Simulation summary

1. aqueous-phase reaction of H3PO4 with Cd(OH)(TeH)(H2O)2 to form P(O)(OH)2(OCd(OH)(H2O)2) and TeH2, undissociated molecules at 1 mol/L in pure water, no explicit solvent: ωB97M-V/C-PCM//B3LYP-D4 (remark: checked against only a few measurements) free energy of reaction ΔG_r (T = 25 °C) 46.2 kJ mol⁻¹
2. formation of NH3 and Si(NH2)(OOH)(NHSiH3)2 from Si(NH2)2(NHSiH3)2 and H2O2 in aqueous solution, undissociated molecules at 1 mol/L in pure water, no explicit solvent: ωB97M-V/SMD//B3LYP-D4 (remark: checked against only a few measurements) free energy of reaction ΔG_r (T = 25 °C) -34.4 kJ mol⁻¹, change in electronic energy on reaction -34.2 kJ mol⁻¹
3. formation of SiH3(OH) and Hf(OH)2(OSiH3)2 from H2O and Hf(OH)(OSiH3)3 in aqueous solution, undissociated molecules at 1 mol/L in pure water, no explicit solvent: PBE0-D3(BJ)/SMD//B3LYP-D4 (remark: checked against only a few measurements) free energy of reaction ΔG_r (T = 25 °C) 15.2 kJ mol⁻¹
4. reaction H2O + Sc(OH)2(NHScF(OH)(H2O))(H2O) → Sc(OH)2(NH2)(H2O) + ScF(OH)2(H2O) in water, undissociated molecules at 1 mol/L in pure water, no explicit solvent: ωB97M-V/C-PCM//B3LYP-D4 (remark: checked against only a few measurements) free energy of reaction ΔG_r (T = 25 °C) -46.1 kJ mol⁻¹
5. formation of GeH4 and GeF(OH)3 from H2O and GeF(OH)2(GeH3) in aqueous solution, undissociated molecules at 1 mol/L in pure water, no explicit solvent: DLPNO-CCSD(T)/CBS//B3LYP-D4 plus ωB97M-V/SMD solvation (remark: checked against only a few measurements) free energy of reaction ΔG_r (T = 25 °C) 1.1 kJ mol⁻¹
6. formation of CH3Cl and SiF3(OH) from SiF3(CH2Cl) and H2O in aqueous solution, undissociated molecules at 1 mol/L in pure water, no explicit solvent: ωB97M-V/C-PCM//B3LYP-D4 (remark: checked against only a few measurements) free energy of reaction ΔG_r (T = 25 °C) -118.5 kJ mol⁻¹
7. formation of SiF3(OAsH2) and H2O from SiF3(AsH2) and H2O2 in aqueous solution, undissociated molecules at 1 mol/L in pure water, no explicit solvent: PBE0-D3(BJ)/SMD//B3LYP-D4 (remark: checked against only a few measurements) free energy of reaction ΔG_r (T = 25 °C) -371.1 kJ mol⁻¹
8. formation of H2O and SiHF(OH)(SiH3) from SiH2F(SiH3) and H2O2 in aqueous solution, undissociated molecules at 1 mol/L in pure water, no explicit solvent: PBE0-D3(BJ)/SMD//B3LYP-D4 (remark: checked against only a few measurements) free energy of reaction ΔG_r (T = 25 °C) -432.0 kJ mol⁻¹
9. reaction SiF3(Ge(SiH3)3) + H2O2 → SiF3(OGe(SiH3)3) + H2O in aqueous solution, undissociated molecules at 1 mol/L in pure water, no explicit solvent: ωB97M-V/SMD//B3LYP-D4 (remark: checked against only a few measurements) free energy of reaction ΔG_r (T = 25 °C) -441.8 kJ mol⁻¹, change in electronic energy on reaction -455.6 kJ mol⁻¹
10. reaction HF + In(OH)2(NHInF2(H2O))(H2O) → In(OH)2(NH2)(H2O) + InF3(H2O) in water, undissociated molecules at 1 mol/L in pure water, no explicit solvent: DLPNO-CCSD(T)/CBS//B3LYP-D4 plus ωB97M-V/SMD solvation (remark: checked against only a few measurements; the continuum hydrates HF too weakly) free energy of reaction ΔG_r (T = 25 °C) -20.2 kJ mol⁻¹
11. formation of H2SO4 and GeH2(OH)(OGeH3) from S(O)2(OH)(OOH) and GeH2(OH)(GeH3) in aqueous solution, undissociated molecules at 1 mol/L in pure water, no explicit solvent: PBE0-D3(BJ)/SMD//B3LYP-D4 (remark: checked against only a few measurements) free energy of reaction ΔG_r (T = 25 °C) -376.2 kJ mol⁻¹
12. formation of PH2Br and AlBrCl2(H2O) from Br2 and AlCl2(PH2)(H2O) in aqueous solution, undissociated molecules at 1 mol/L in pure water, no explicit solvent: ωB97M-V/C-PCM//B3LYP-D4 (remark: checked against only a few measurements) free energy of reaction ΔG_r (T = 25 °C) -228.7 kJ mol⁻¹
13. aqueous-phase reaction of SiH(CH3)2(OSiH3) with H3PO4 to form P(O)(OH)2(OSiH(CH3)2) and SiH3(OH), undissociated molecules at 1 mol/L in pure water, no explicit solvent: LC-ωPBE-D3(BJ)/SMD//B3LYP-D4 (remark: checked against only a few measurements) free energy of reaction ΔG_r (T = 25 °C) 1.7 kJ mol⁻¹
14. the aqueous reaction CH3C(O)OOH + SiF2(OH)(GeH3) → CH3COOH + SiF2(OH)(OGeH3), undissociated molecules at 1 mol/L in pure water, no explicit solvent: PBE0-D3(BJ)/SMD//B3LYP-D4 (remark: checked against only a few measurements) free energy of reaction ΔG_r (T = 25 °C) -453.7 kJ mol⁻¹
15. formation of SiF3(OH) and Ti(OH)4 from H2O and Ti(OH)3(OSiF3) in aqueous solution, undissociated molecules at 1 mol/L in pure water, no explicit solvent: r2SCAN-D4/SMD//B3LYP-D4 (remark: checked against only a few measurements) free energy of reaction ΔG_r (T = 25 °C) 14.9 kJ mol⁻¹
16. aqueous reaction SiF3(N(CH3)2) + H3PO4 → CH3(NHCH3) + SiF3(OP(O)(OH)2), undissociated molecules at 1 mol/L in pure water, no explicit solvent: r2SCAN-D4/SMD//B3LYP-D4 (remark: checked against only a few measurements) free energy of reaction ΔG_r (T = 25 °C) -27.3 kJ mol⁻¹